Ge-terminated Si(001)-(2×1), clean apart from the reaction site, with Ge as the top atomic layer, reaction In(CH3)2* → InCH3* + CH3* (decomposition of an adsorbed fragment; the group's CH3 moves to a surface Ge atom that is three or more bonds from its site, and its In atom bonds to a surface Ge atom that is two bonds from its site) at the two atoms of one dimer (Ge-In(CH3)2 and Ge-CH3), 2.36 nm² surface cell by r²SCAN+rVV10 → ZPE correction to the barrier -0.01 eV